Simulation summary

We ran PET-OMat-S (machine-learned potential) on ordered Ga₀.₂₅Al₀.₇₅N (P4̄3m) (remark: without LO-TO splitting) and found that its top optical phonon is 690 cm-1.

We ran BLYP on TaRhCo2 (P4/mmm) and found that its density of states within about 0.2 eV of the Fermi level is 0.830 states/eV per atom and its mean Fermi velocity is 3.225 10⁵ m/s.

We ran MS2 on Lu2Zn17 (R-3m) and found that its density of states within about 0.4 eV of the Fermi level is 0.240 states/eV per atom.

We ran PBE on Ti₄MoN₅ (R3̄m) (-1.5% uniaxial strain along [0001]) and found that its density of states within about 0.2 eV of the Fermi level is 0.424 states/eV per atom.

We ran r2SCAN+rVV10 on IF3 (Cmc21) (remark: doubtful) and found that its hole mass (harmonic mean over directions) is 1.451 m_e.

When WSTe (P6̄m2) is calculated with optB86b-vdW (remark: doubtful: the gap is so narrow that the bands may be crossed or inverted), the computed smallest direct gap is 0.234 eV.

We ran PBEsol0 on Rb₄SnO₄ (P1̄) (+3% uniaxial strain along [100], other dimensions held) and found that its computed band gap is 4.22 eV.

We ran MACE-MPA-0 (machine-learned potential) on YSc₂InN₄ (P4mm) and found that its shear modulus (Hill average) is 115.6 GPa, its Young's modulus (Hill average) is 282.3 GPa, its elastic constant C11 is 358.3 GPa, its elastic constant C12 is 68.39 GPa, its elastic constant C13 is 106.7 GPa and its elastic constant C33 is 248.6 GPa.